Simulation summary

[DFT-r2SCAN] Ba2PdAl7 [P-4m2]: interband ε2 (0.5 eV) = 48, interband ε2 (0.75 eV) = 38, interband ε2 (1 eV) = 25, interband ε2 (1.25 eV) = 19, interband ε2 (1.5 eV) = 22, interband ε2 (2 eV) = 26
[DFT-r2SCAN] orthorhombic HfAlSi [Cmcm]: interband ε2 (3 eV) = 20, interband ε2 (5 eV) = 13
[DFT-r2SCAN] cubic YbO [Fm-3m]: interband ε2 (3 eV) = 3.5, interband ε2 (5 eV) = 0.80
[DFT-r2SCAN] tetragonal Ti5Os4Be [P4/mmm]: interband ε2 (0.5 eV) = 44, interband ε2 (0.75 eV) = 17, interband ε2 (1 eV) = 12, interband ε2 (1.25 eV) = 11, interband ε2 (1.5 eV) = 17, interband ε2 (2 eV) = 30
[DFT-r2SCAN] tetragonal Zr4RhBi2 [I4/mcm]: interband ε2 (3 eV) = 15, interband ε2 (5 eV) = 14
[DFT-r2SCAN] LiRhAl2 [Fm-3m]: interband ε2 (0.5 eV) = 43, interband ε2 (0.75 eV) = 31, interband ε2 (1 eV) = 12, interband ε2 (1.25 eV) = 5.8, interband ε2 (1.5 eV) = 3.7, interband ε2 (2 eV) = 2.6
[DFT-r2SCAN] orthorhombic Sr2Rh2Sn [Fdd2]: interband ε2 (3 eV) = 9.5, interband ε2 (5 eV) = 4.5
[DFT-r2SCAN] tetragonal Nd2MgCu2 [P4/mbm]: interband ε2 (0.5 eV) = 82, interband ε2 (0.75 eV) = 61, interband ε2 (1 eV) = 40, interband ε2 (1.25 eV) = 28, interband ε2 (1.5 eV) = 19, interband ε2 (2 eV) = 14
[DFT-r2SCAN] monoclinic Mg8RuGa2 [C2/m]: interband ε2 (3 eV) = 15, interband ε2 (5 eV) = 2.9
[DFT-r2SCAN] ScHfAs2 [R-3m]: interband ε2 (0.5 eV) = 12, interband ε2 (0.75 eV) = 7.9, interband ε2 (1 eV) = 6.5, interband ε2 (1.25 eV) = 6.4, interband ε2 (1.5 eV) = 6.8, interband ε2 (2 eV) = 8.6
[DFT-r2SCAN] tetragonal AgGa2S4 [P-42m]: interband ε2 (0.5 eV) = 5.3, interband ε2 (0.75 eV) = 3.1, interband ε2 (1 eV) = 2.4, interband ε2 (1.25 eV) = 1.6, interband ε2 (1.5 eV) = 1.2, interband ε2 (2 eV) = 1.6
[DFT-r2SCAN] tetragonal Rh4PtZn5 [P4/mmm]: interband ε2 (3 eV) = 11, interband ε2 (5 eV) = 5.0
[DFT-r2SCAN] pyrochlore KOs2O6: interband ε2 (0.5 eV) = 38, interband ε2 (0.75 eV) = 24, interband ε2 (1 eV) = 22, interband ε2 (1.25 eV) = 18, interband ε2 (1.5 eV) = 15, interband ε2 (2 eV) = 3.5
[DFT-r2SCAN] Sc4Pt3Ge [R-3m]: interband ε2 (3 eV) = 9.1, interband ε2 (5 eV) = 15
[DFT-r2SCAN] rhombohedral CuAu4Zn2Ge [R-3m]: interband ε2 (3 eV) = 9.7, interband ε2 (5 eV) = 4.6
[DFT-r2SCAN] tetragonal Ir2FeAl [P4/mmm]: interband ε2 (0.5 eV) = 8.3, interband ε2 (0.75 eV) = 14, interband ε2 (1 eV) = 19, interband ε2 (1.25 eV) = 20, interband ε2 (1.5 eV) = 19, interband ε2 (2 eV) = 20